Calculated properties

When SiH4(a) → SiH3(a) + H(a) on the Mo(321) facet is calculated with rev-vdW-DF2 (remark: this method missed its lab check; the path may rise further; it probably has a faster way to split; only an estimate, as no saddle converged; a reactant or product has no intact minimum), the transition-state energy referenced to the vapor-phase reactant is -2.16 eV.

When CO2(a) → CO(a) + O(a) on the Ru(10-11) facet is calculated with RPBE//rev-vdW-DF2, the transition-state energy referenced to the vapor-phase reactant is 0.26 eV.